| crystal | symmetry | functional | enthalpy of formation [eV atom⁻¹] |
|---|---|---|---|
| orthorhombic Ta$_{3}$AsP$_{2}$ | Fdd2, no. 43 | r2SCAN | -0.88 |
| rhombohedral Cu$_{2}$TeCl$_{6}$ | R$\bar{3}$, no. 148 | BEEF-vdW | -0.64 |